First-principles data

- AlCl3 on α-quartz SiO2(0001) with 9.7 geminal silanols per nm², undissociated, 0.70 molecules/nm²: rev-vdW-DF2//r2SCAN+rVV10 (remark: the same calculation in r2SCAN+rVV10 missed its lab check) adsorption energy relative to ½ Al2Cl6 -0.81 eV
- InGaZnO4 (space group P2/m), Si on Ga's site next to a vacancy of Ga, Ga and Zn ordered in rows, charge -1, spin 1/2, about C1 symmetry, nucleus: O with 1 Ga at 1.89 Å and 1 Zn at 2.00 Å, with the most spin: HSE06 (remark: this charge is never the stable one) spin-up minus spin-down p occupation in the atom's PAW sphere 0.656 electrons
- cubic scandium trialuminide (space group Pm-3m, no. 221), interstitial Al, Al-Al split interstitial at an Al site, axis close to ⟨100⟩: r2SCAN point-defect relaxation volume from a 108-site supercell calculation 25.9 Å^3
- non-crystalline RuO2 skin on Ru(0001) carrying 3.8 OH groups per nm² (native oxide of ruthenium, modelled), reaction [C2H3O2]* + HfCl4 → Cl* + [C2H3O2]HfCl3* at a full inhibitor layer of acetic acid (bound by AcOH + OH* → C2H3O2* + H2O; 3.8 per nm²), A = 1.57 nm² per cell: rev-vdW-DF2//r2SCAN+rVV10 (remark: not checked against measurements; from a constrained structure, not a true saddle; its electronic state is in doubt; one patch of a glass that a learned potential made) transition-state energy relative to the separated reactants 0.32 eV, E_a from the adsorbed state 1.92 eV
- (2×1)-reconstructed Ge(100) surface with each dimer atom capped by a single H, band of the rock of CH3 bonded to Si (the highest in wavenumber of 3 such; 3 modes per cell) at the reacting site after the step Ge-H* + SiMe3(NMe2) → Ge-SiMe3* + HNMe2, in-plane cell area of 1.3 nm²: r2SCAN+rVV10 (remark: the product may have lower forms) lowest harmonic normal-mode frequency within the band 845 cm^-1, highest harmonic frequency in the band 856 cm^-1
- amorphous Al2O3 with 7.2×10¹⁴ OH/cm², reaction CF3COOH → C2O2F3* + H*, lateral cell area 1.11 nm², under 10 Pa of gas: transition-state theory on ωB97M-V//r2SCAN+rVV10 (remark: r2SCAN+rVV10 missed its lab check on sticking probabilities; no saddle was found; one patch of a glass that a learned potential made; the slab has a lower form) log10 of forward reaction events per site per second at 250 °C, disregarding the reverse reaction 4.3
- m-hafnium(IV) oxide, substitutional C on the O site, charge +4, at a 3-fold site of O, C1 symmetry, local vibrational mode: the 3rd highest of 3: r2SCAN (remark: may lie within the host's longitudinal optical band) fraction of the mode's kinetic energy on one O atom 1.30 Å from the defect C atom 0.44, fraction of the mode's kinetic energy on one O atom 1.33 Å from the defect C atom 0.40, proportion of the vibrational mode's kinetic energy localised on the carbon of the defect 0.12
- SiCl4* on rutile TiO2(110) fluorinated with 5.2 on-top and 5.2 bridging F per nm², undissociated, 0.87 molecules/nm²: RPBE-D3//r2SCAN+rVV10 (remark: not checked against measurements; depends on the slab's thickness; the surface is metastable, as it has a lower form) ΔE_ads (negative means binding) -0.36 eV
- gaseous RhF2Cl⁻, doublet, anion of: chlorodifluororhodium: ωB97X-D3(BJ) (remark: a ground state's spin is unsure) harm. freq. (mode 1/6, ascending) 123 cm^-1, harm. freq. (mode 2/6, ascending) 134 cm^-1, harm. freq. (mode 3/6, ascending) 218 cm^-1, harm. freq. (mode 4/6, ascending) 357 cm^-1, harm. freq. (mode 5/6, ascending) 535 cm^-1, harm. freq. (mode 6/6, ascending) 562 cm^-1
- Mn at the Σ5 (310)[001] symmetric tilt grain boundary in bcc Mo, substituting for Mo, 6.37 solute atoms per nm²: r2SCAN + Landauer transport (remark: this method missed its lab check on pure metals' clean boundaries; the functionals differ widely on the added resistance; what a magnetic solute adds depends strongly on the functional; the functionals differ on the solute's moment; may not be converged) spin-up RA product 1.89 fΩ m², spin-down resistance-area product 1.92 fΩ m²
- amorphous In-Ga-Zn oxide (In:Ga:Zn = 4:2:3), Ga atom (bonded to 4 O; 2.79 Å from the defect) at interstitial H (charge +1; as a hydroxyl; nearest metals In at 2.6 Å, In at 2.6 Å, In at 2.7 Å, Ga at 2.8 Å and In at 3.0 Å): r2SCAN (remark: such values missed their lab check; a learned potential made the glass) C_Q(⁷¹Ga) -4.9 MHz, quadrupole asymmetry parameter η 0.49
- Si-terminated ZrSi2(021) surface with an adsorbed layer of atomic nitrogen (lattice constants c < a < b), in-plane cell area 0.92 nm²: rev-vdW-DF2 (remark: not checked against measurements; the surface itself rearranges; at best metastable in rev-vdW-DF2; lies above a mixture of thinner and denser layers in rev-vdW-DF2) average formation energy per adsorbate with respect to N2 gas, 15.3 adsorbates/nm² -0.98 eV
- AlMe2Cl adsorbed on a free sheet of graphene, coverage 0.77 per nm², intact: r2SCAN+rVV10 shortest nonbonded Al···C distance between adsorbate Al and surface C 3.16 Å
- gallium monoarsenide, substitutional Pd on the Ga site, defects of charge -1 at 1 × 10²⁰ cm⁻³, no scattering by free electrons or holes: HSE06 (partly with r2SCAN force constants) + T-matrix and Boltzmann transport (remark: the same calculation in r2SCAN missed its lab check on dopants that give free carriers; the defect's scattering is probably a little low; rough, as its electronic state depends on the k-points; rough, as an atom is too loosely held to be harmonic; the force constants are rough) κ_L reduction at room temperature 56 %, additional thermal resistivity at room temperature 27 m K/kW
- CHCC adsorbed on Ni/Si-terminated NiSi(111): rev-vdW-DF2 (remark: this method missed its lab check) formation energy with CH4(g) and H2(g) as reference states 4.05 eV
- otherwise H-covered Si(110), reaction SiH3Cl(g) → SiH2Cl* + H* (dissociative adsorption) at two top atoms that surface each other across a trough (bare Si and bare Si), 1.25 nm² cell: r2SCAN+rVV10 (remark: not checked against measurements) reactant adsorption energy (negative if bound) -0.24 eV, reaction energy relative to the separated reactants -2.42 eV
- hydrogenated amorphous silicon carbonitride (a-SiCN:H, 39 at.% H, Si36N22C28H54 cell), reaction Si-C + NH3 → Si-NH2 + H-C of one molecule with one Si-C bond, lowest identified by screening such bonds: rev-vdW-DF2 on r2SCAN+rVV10 geometries (remark: barely checked against measurements; the glass is a bond-switching model; probably about 0.2 eV too low, to judge by coupled cluster on molecules) E(TS) − E(free molecule) − E(empty glass) 0.69 eV
- baddeleyite (zirconium(IV) oxide), H interstitial, charge 0, spin 1/2, about C1 symmetry, nucleus: Zr with 7 O at 2.13 to 2.26 Å and 1 H at 2.36 Å, with the most spin: r2SCAN on HSE06 geometries (remark: this charge is never the stable one) integrated spin magnetization in the atom's Voronoi volume 0.318 electrons
- Pca2₁ ZrO2 with 3.12% Gd on cation sites and 1.56% F on anion sites, zero external stress, single Zr31GdO63F SQS cell, concerted ferroelectric switching via tetragonal geometry: r2SCAN (remark: the same calculation in r2SCAN+rVV10 missed its lab check; real films switch at far lower fields) E_c (intrinsic, max. path slope, forward) 9.7 MV/cm, intrinsic E_c from the steepest slope of the path (backward) 9.7 MV/cm
- Al(111) (clean surface), C atom (in C2H5; bonded to 2 H and C, and to Al of the surface) of reacted ZnEt2 (split into C2H5Zn (on Al) and C2H5 (on Al)), coverage = 0.91/nm2: r2SCAN+rVV10 (remark: other products may be lower) bond length d(C-H) 1.10 Å, C-C bond distance 1.53 Å, adsorbate–surface C–Al bond length 2.02 Å, height z (z = 0 at the top heavy atom of the adsorbate-free surface) 2.6 Å
- L10 IrNb: TASK (remark: not checked against measurements; the lattice has imaginary phonons at 295 K in one or more functionals) Fermi surface area (both spin channels included) 51.9 Å⁻², average Fermi velocity 7.93 ×10⁵ m/s, DOS at E_F 0.712 states/(eV atom)
- the gas-phase dissociative ionization e⁻ + BMeBr → BBr⁺ + CH3 + 2 e⁻: PBE0-D3(BJ)//ωB97X-D3(BJ) (remark: not checked against measurements) thermodynamic threshold (T = 0 K) 12.57 eV
- 4H-carborundum, substitutional Ru on the Si site, 4H, hexagonal silicon site, neutral charge state: HSE06 (partly with r2SCAN force constants) + T-matrix (remark: not checked against measurements; from a small supercell, whose images affect the defect strongly) frequency of resonant phonon scattering 4.5 THz
- bare Ru(0001) slab, reaction [C3H8N]* + HfCl4 → Cl* + [C3H8N]HfCl3* at a full inhibitor layer of trimethylamine (bound by NMe3 → C3H8N* + ½ H2; 3.2 per nm²), A = 1.57 nm² per cell: optB88-vdW//r2SCAN+rVV10 (remark: not checked against measurements) reaction energy to the adsorbed products, relative to the separated reactants -0.96 eV